tetragonal ZrCr2H2 (I-4, No. 82) by GGA-PBE → net magnetic moment 0.0 μB per atom
rhombohedral NiMn2GeO6 (R3, No. 146) by r²SCAN+rVV10 → net magnetic moment 0.4 μB per atom
rhombohedral Y8P3I8 (R-3m, No. 166) by GGA-PBE → net magnetic moment 0.0 μB per atom
hexagonal Ti5SnS4 (P-6m2, No. 187) by GGA-PBE → net magnetic moment 0.0 μB per atom
hexagonal Sc3Zr2Sn3B (P63/mcm, No. 193) by GGA-PBE → net magnetic moment 0.0 μB per atom
rhombohedral ordered Mg0.6Cd0.2Zn0.2Te (R3m, No. 160) by r²SCAN → net magnetic moment 0.0 μB per atom
Li5Ni2Cu13 (R-3m) by r²SCAN → net magnetic moment 0.0 μB per atom
orthorhombic ZrPtSb (Pnma, No. 62) by r²SCAN → net magnetic moment 0.0 μB per atom
triclinic WI2Cl4 (P-1, No. 2) by HSEsol → net magnetic moment 0.0 μB per atom
CsHfO2F (P4/mmm) by HSEsol → net magnetic moment 0.0 μB per atom
rhombohedral RbGeI3 by r²SCAN+rVV10 → net magnetic moment 0.0 μB per atom
tetragonal Y2MgGa2 (P4/mbm, No. 127) by r²SCAN → net magnetic moment 0.0 μB per atom
trigonal CsLiZrF6 (P312, No. 149) by r²SCAN → net magnetic moment 0.0 μB per atom
ZrNbIr2Sn2 (R3m) by r²SCAN → net magnetic moment 0.0 μB per atom
monoclinic KBCl4 (Cc, No. 9) by GGA-PBE → net magnetic moment 0.0 μB per atom
cubic NiRuBe2 (Fm-3m, No. 225) by r²SCAN → net magnetic moment 0.0 μB per atom
monoclinic Hf2IrGe (Cm, No. 8) by r²SCAN → net magnetic moment 0.0 μB per atom
trigonal YbMn2Sb2 (P-3m1, No. 164) by r²SCAN+rVV10 → net magnetic moment 0.0 μB per atom
hexagonal Hf5Ir3 (P63/mcm, No. 193) by GGA-PBE → net magnetic moment 0.0 μB per atom
orthorhombic Ta3GeC (Cmcm, No. 63) by GGA-PBE → net magnetic moment 0.0 μB per atom
rhombohedral NaAuH2 (R-3m, No. 166) by r²SCAN → net magnetic moment 0.0 μB per atom
hexagonal BaRh3Pb5 (P6/mmm, No. 191) by r²SCAN → net magnetic moment 0.0 μB per atom
orthorhombic AgPbCuMn2Te4 (Fmm2, No. 42) by r²SCAN → net magnetic moment 0.0 μB per atom
Li3CuB2 (P3m1) by r²SCAN → net magnetic moment 0.0 μB per atom